Calculated properties

At the DD-PBE0 on HSE06 geometries level, the (Mg<sub>C</sub>–Be<sub>C</sub>) defect complex in diamond (C) (charge state -1, total spin 1/2, point group approx. Cs) shows a N↑ − N↓ summed over all Be atoms of 0.00 electrons, a N↑ − N↓ summed over all C atoms of 0.95 electrons and a N↑ − N↓ summed over all Mg atoms of 0.05 electrons.